DFT results

Al3N2As (I-4m2), Se_As defect, 11.1% Se-doped, at a (001) biaxial strain of -0.75% (ordered structure's axes)
functional: DFT-r2SCAN
average DOS within approximately ±0.4 eV of the Fermi level: 0.083 states/eV per atom

Nb-W-Ru-Cu compound Nb4W2RuCu (R-3m)
functional: DFT-PBEsol
average DOS within approximately ±0.4 eV of the Fermi level: 0.604 states/eV per atom

FePd2Ni5 (I4/mmm)
functional: DFT-HSE06
remark: doubtful: the run may have ended in a false, metastable or unconverged electronic or spin state
average DOS within approximately ±0.4 eV of the Fermi level: 0.316 states/eV per atom
spin polarization around the Fermi energy: -30.79 %
largest single-site spin moment (m_max): 3.506 μ_B

MgPtTe (magnesium platinum telluride) (F-43m), neutral Mg_Pt defect, calculated in a cell of 24 atoms
functional: DFT-HSE06
average DOS within approximately ±0.4 eV of the Fermi level: 0.243 states/eV per atom

Ti-Sn compound Ti3Sn (Pm-3m), Bi_Sn defect, site fraction 1/8
functional: DFT-PBEsol
average DOS within approximately ±0.4 eV of the Fermi level: 1.461 states/eV per atom

Y-Co-Sn compound Y6CoSn2 (P31m), neutral V_Sn defect, calculated in a cell of 27 atoms
functional: DFT-r2SCAN
average DOS within approximately ±0.4 eV of the Fermi level: 1.145 states/eV per atom

ordered PtSSe0.6Te0.4 (P3m1)
functional: DFT (LDA)
average DOS within approximately ±0.4 eV of the Fermi level: 0.284 states/eV per atom

NbCo2Cu (Fm-3m)
functional: HSE12s
average DOS within approximately ±0.4 eV of the Fermi level: 0.205 states/eV per atom

Pt-Sn compound Pt2Sn3 (P6_3/mmc), Ag_Sn defect (10-fold site), 5.56% Ag doping
functional: DFT-r2SCAN
average DOS within approximately ±0.4 eV of the Fermi level: 0.310 states/eV per atom

Sn2SiGe2 (P1), neutral Si vacancy (next to 3 Ge and 1 Sn), 30-atom cell
functional: TM
average DOS within approximately ±0.4 eV of the Fermi level: 0.197 states/eV per atom

Ca2PtAuN (calcium platinum gold nitride) (P4/mmm), C_N defect, site fraction 1/8
functional: DFT-PBEsol
average DOS within approximately ±0.4 eV of the Fermi level: 0.396 states/eV per atom

Ta-Ti-Rh-Cu compound Ta3TiRh4Cu16 (P-43m)
functional: DFT-PBEsol
average DOS within approximately ±0.4 eV of the Fermi level: 0.479 states/eV per atom
E_mix (ref. TaRhCu4 and TiRhCu4, both F-43m): -3.691 meV/atom

Fe5NiB6 (Amm2), neutral Fe vacancy (site 2 of 3), 36-atom cell
functional: DFT-HSE06
average DOS within approximately ±0.4 eV of the Fermi level: 0.245 states/eV per atom
spin polarization around the Fermi energy: -26.84 %
total magnetic moment per cell: 28.65 μ_B
largest single-site spin moment (m_max): 2.398 μ_B

Ti-Rh-Cu compound TiRhCu (I4mm), neutral V_Ti defect, calculated in a cell of 27 atoms
functional: DFT-PBEsol
average DOS within approximately ±0.4 eV of the Fermi level: 0.610 states/eV per atom

Zr4GeP2 (P21/m), neutral P vacancy, 28-atom cell
functional: MS-PBEl
average DOS within approximately ±0.4 eV of the Fermi level: 0.537 states/eV per atom

Ta2W3S10 (tantalum tungsten sulfide) (Cm)
functional: r2SCAN-L
average DOS within approximately ±0.4 eV of the Fermi level: 0.326 states/eV per atom

Mg-Ir-Zn compound Mg2Ir3Zn6 (C2/m), neutral V_Ir defect (next to 1 Ir, 3 Mg and 8 Zn), calculated in a cell of 33 atoms
functional: HLE17
average DOS within approximately ±0.4 eV of the Fermi level: 0.343 states/eV per atom

Ba2Al7Ge (barium aluminum germanide) (P-4m2), Pb_Al defect (site 3 of 5), site fraction 1/28
functional: DFT-r2SCAN
average DOS within approximately ±0.4 eV of the Fermi level: 0.258 states/eV per atom

Ti2SiAs3 (P-4m2), neutral V_Si defect, calculated in a cell of 24 atoms
functional: r2SCAN-L
average DOS within approximately ±0.4 eV of the Fermi level: 0.363 states/eV per atom

Fe-Co-Ni compound Fe2Co5Ni5 (C2/m), neutral H_i defect, calculated in a cell of 36 atoms
functional: optPBE-vdW
average DOS within approximately ±0.4 eV of the Fermi level: 1.040 states/eV per atom
spin polarization around the Fermi energy: -58.81 %
total magnetic moment per cell: 49 μ_B
largest single-site spin moment (m_max): 2.660 μ_B

Co4GaGe3 (R3), Al substituting for Co (next to 6 Co, 1 Ga and 6 Ge), 1 in 16
functional: DFT-r2SCAN
remark: doubtful
average DOS within approximately ±0.4 eV of the Fermi level: 0.410 states/eV per atom
spin polarization around the Fermi energy: -4.28 %
total magnetic moment per cell: 2.198 μ_B
largest single-site spin moment (m_max): 0.605 μ_B

HfMoSn2Se8 (hafnium molybdenum tin selenide) (C2/m)
functional: rev-vdW-DF2
average DOS within approximately ±0.4 eV of the Fermi level: 0.499 states/eV per atom
spin polarization around the Fermi energy: 7.54 %
largest single-site spin moment (m_max): 0.427 μ_B

TiWCr2N2 (titanium tungsten chromium nitride) (P4mm), O_N defect (next to 1 Cr, 1 Ti and 4 W), site fraction 1/8
functional: DFT-r2SCAN
average DOS within approximately ±0.4 eV of the Fermi level: 0.397 states/eV per atom

WMoCrC3 (tungsten molybdenum chromium carbide) (P-6), Ni_Cr defect, site fraction 1/6
functional: optB86b-vdW
average DOS within approximately ±0.4 eV of the Fermi level: 0.368 states/eV per atom